When RuCoGeSi [P2_1] is calculated with PBEsol, the shortest distance between two atoms is 2.341 Å.
When m-zirconium(IV) oxide is calculated with PBE, the shortest distance between two atoms is 2.059 Å.
We ran PBEsol on BaN2 [C2/c] and found that its shortest distance between two atoms is 1.220 Å.
When WGeSi [C2/m] is calculated with PBE, the shortest distance between two atoms is 2.609 Å.
When aluminium orthophosphate [P2_1] is calculated with PBE, the shortest distance between two atoms is 1.540 Å.
When MnFe5 [C2/m] is calculated with PBEsol, the shortest distance between two atoms is 2.404 Å.
When Ti5Nb [Cm] is calculated with PBE, the shortest distance between two atoms is 2.729 Å.
We ran PBE on GeSiO4 [Cc] and found that its shortest distance between two atoms is 1.624 Å.
When FeMoGe2 [P21] is calculated with PBE, the shortest distance between two atoms is 2.412 Å.
When CdZn2O3 [C2] is calculated with PBE, the shortest distance between two atoms is 1.998 Å.
We ran LDA on Li3Ga2AlO6 [C2/m] and found that its shortest distance between two atoms is 1.909 Å.
When rutile vanadium(IV) oxide(100) surface [P4_2/mnm] (6.8 Å thin film) is calculated with LDA (remark: doubtful), the shortest distance between two atoms is 1.737 Å.